Calculated properties

formula  symmetry  functional  result
NiNb2Si2  Immm  r²SCAN  density 7.07 g/cm³; energy above competing phases -36 meV/atom; cohesive energy 6.14 eV/atom; states at Fermi level 0.24 per eV per atom
AlInNa2S4  I-4  r²SCAN+rVV10  density 2.75 g/cm³; energy above competing phases 36 meV/atom; cohesive energy 3.85 eV/atom